Within r²SCAN+rVV10 with HSE06 band edges, the SrO(100)/tetragonal PbTiO$_3$(100) heterointerface is found to have a ΔE$_v$ (SrO relative to PbTiO$_3$) of -0.587 eV and a ΔE$_c$ (SrO relative to PbTiO$_3$) of 1.33 eV. Within r²SCAN+rVV10 with HSE06 band edges, R-3 Y6WO12(10-11) on P63/mmc BN(0001) is found to have a ΔE$_v$ (Y$_6$WO$_{12}$ relative to BN) of -0.237 eV and a ΔE$_c$ (Y$_6$WO$_{12}$ relative to BN) of -1.34 eV. the cubic C(111)/InS(010) heterointerface was studied in r²SCAN+rVV10 with HSE06 band edges, where its ΔE$_v$ (C relative to InS) equals -0.477 eV and its ΔE$_c$ (C relative to InS) equals 2.94 eV. Within r²SCAN+rVV10 with HSE06 band edges, the SrS(100)/LuN(100) heterointerface is found to have a ΔE$_v$ (SrS relative to LuN) of -1.57 eV and a ΔE$_c$ (SrS relative to LuN) of 0.786 eV. Within r²SCAN+rVV10 with HSE06 band edges, Pbcn MgTe2O5(110) on Fm-3m PbS(110), fit 2 is found to have a ΔE$_v$ (MgTe$_2$O$_5$ relative to PbS) of -1.00 eV and a ΔE$_c$ (MgTe$_2$O$_5$ relative to PbS) of 1.82 eV. Within r²SCAN+rVV10 with HSE06 band edges, the La$_2$SiO$_5$(100)/Gd$_2$Ti$_2$O$_7$(100) heterointerface, coincidence cell 2 (remark: 4f levels left out) is found to have a ΔE$_v$ (La$_2$SiO$_5$ relative to Gd$_2$Ti$_2$O$_7$) of 0.334 eV and a ΔE$_c$ (La$_2$SiO$_5$ relative to Gd$_2$Ti$_2$O$_7$) of 2.08 eV. Within r²SCAN+rVV10 with HSE06 band edges, Fm-3m SrCl2(110) on R-3m RbErS2(10-14) (remark: 4f levels left out) is found to have a ΔE$_v$ (SrCl$_2$ relative to RbErS$_2$) of -2.22 eV and a ΔE$_c$ (SrCl$_2$ relative to RbErS$_2$) of 1.27 eV. Within r²SCAN+rVV10 with HSE06 band edges, the GeSe(100)/CdTe(110) heterointerface is found to have a ΔE$_v$ (GeSe relative to CdTe) of 0.667 eV and a ΔE$_c$ (GeSe relative to CdTe) of 0.708 eV.